{"formula": "MgSiSb2", "sg": "I-42d", "xc": "DFT (r2SCAN)", "net magnetization [μB/atom]": 0.00}
{"formula": "Zr3NbN4", "sg": "Pm-3m, cubic", "xc": "DFT (r2SCAN)", "net magnetization [μB/atom]": 0.00}
{"formula": "NaH3S2", "sg": "C2/m, monoclinic", "xc": "r2SCAN+rVV10", "net magnetization [μB/atom]": 0.00}
{"formula": "full-Heusler TmNi2Sn", "xc": "DFT (r2SCAN)", "remark": "4f moments left out", "net magnetization [μB/atom]": 0.00}
{"formula": "LiHoCu2Cl6", "sg": "Pmn21", "xc": "DFT (r2SCAN)", "remark": "4f moments left out", "net magnetization [μB/atom]": 0.00}
{"formula": "SbTeI", "sg": "R3m, rhombohedral", "xc": "r2SCAN+D4", "net magnetization [μB/atom]": 0.00}
{"formula": "orthorhombic perovskite CaTiO3", "xc": "r2SCAN+U", "net magnetization [μB/atom]": 0.00}
{"formula": "Hg3Se", "sg": "P4/mmm, tetragonal", "xc": "DFT (r2SCAN)", "net magnetization [μB/atom]": 0.00}